Calculated properties

According to PW91, zincblende boron nitride (biaxial ε$_∥$ = -0.5%, (111) plane) has a computed electronic band gap of 4.52 eV. Experiment gives unstrained BN (zincblende, F-43m) a band gap of 6.4 eV (300 K, indirect). At the rev-vdW-DF2 level, LiIrIn2 (Fm-3m) shows a C$_{44}$ of 66.60 GPa, a VRH Poisson's ratio of 0.343, a longitudinal sound speed in the polycrystalline material of 3.888 km s⁻¹, a polycrystalline transverse sound velocity of 1.901 km s⁻¹ and a Debye temperature Θ$_D$ from the average sound velocity of 245.3 K. According to DFT-PBEsol, InAlN$_2$ (P3m1, #156) (+1.6% biaxial strain in (0001), no Poisson relaxation) has a strain energy of 7.292 meV per atom and a mean biaxial stress (tension positive) of 5.555 GPa. According to WC, TaTiC2 (P4/mmm) has a N(E) within ~0.2 eV of E$_F$ of 0.296 states/eV per atom and a ⟨v$_F$⟩ of 6.865 10⁵ m/s. At the WC level, alpha-Ti (P63/mmc) shows a basal-plane ρλ of 12.37 10⁻¹⁶ Ω m² and a product of resistivity and electron mean free path along the c direction of 9.863 10⁻¹⁶ Ω m². According to DFT (r2SCAN), HfAu2Al (Fm-3m) has a N(E) within ~0.2 eV of E$_F$ of 0.283 states/eV per atom and a ⟨v$_F$⟩ of 8.566 10⁵ m/s. At the DFT (r2SCAN) level, cristobalite-like GeSe2 (I-42d) shows a hole conductivity effective mass (directional harmonic mean) of 0.488 m_0. At the PBE+D3 level, Na2O (Fm-3m) (remark: doubtful) shows a hole conductivity effective mass (directional harmonic mean) of 1.221 m_0. At the DFT-PBEsol level, rhombohedral molybdenum diboride (biaxial ε$_∥$ = +1%, (0001) plane) shows a N(E) within ~0.2 eV of E$_F$ of 0.308 states/eV per atom, a free-carrier plasma energy averaged over all directions of 6.106 eV, an ab-plane unscreened plasma frequency of 5.429 eV, an intraband plasma energy for polarisation parallel to the c axis of 7.274 eV, a directionally averaged resistivity–mean free path product of 9.060 10⁻¹⁶ Ω m² and a basal-plane ρλ of 10.70 10⁻¹⁶ Ω m². At the DFT-PBEsol level, Ga$_3$AlAs$_4$ (P$\bar{4}$m2, #115) shows a mean atomic volume of 22.7 Å³ per atom. At the PET-OMAD-S (machine-learned potential) level, D022 TaAl3 (I4/mmm) (-2.4% biaxial strain in the (110) plane) (remark: without LO-TO splitting) shows a highest optical phonon frequency at Γ of 390 cm⁻¹. According to DFT-PBEsol, gray tin (elemental tin) (uniaxial strain ε = -2% along [111]) has a N(E) within ~0.2 eV of E$_F$ of 0.071 states/eV per atom, a strain energy of 2.476 meV per atom and an axial stress under uniaxial loading (tensile positive) of -1.213 GPa. At the GFN1-xTB (tight binding) level, CuAu-ordered InGaP$_2$ (biaxial ε$_∥$ = -1%, (001) plane) shows a strain energy of 1.476 meV per atom and a mean biaxial stress (tension positive) of -0.992 GPa. According to rSCAN, cadmoselite (cadmium(II) selenide) (at p = 4 GPa) has a conduction-band effective mass of 0.10 m_0. Experiment gives CdSe (P63mc) at ambient pressure an electron mass of 0.13 m_e (at Γ). At the CHGNet 0.3.0 (machine-learned potential) level, nickeline (NiAs) (P63/mmc) (+1.5% uniaxial strain along [0001], other dimensions held) shows a strain energy of 1.638 meV per atom and an axial stress under uniaxial loading (tensile positive) of 2.361 GPa. At the PET-OMAD-S (machine-learned potential) level, Y$_3$TlZn$_2$ (P$\bar{3}$m1, #164) shows a polycrystalline transverse sound velocity of 1.988 km s⁻¹ and a Debye temperature Θ$_D$ from the average sound velocity of 231.2 K.